Q: What does r²SCAN give for BaPbCdO2Cl2 in Cm (remark: without LO-TO splitting)?
A: The top optical phonon is 524 cm-1.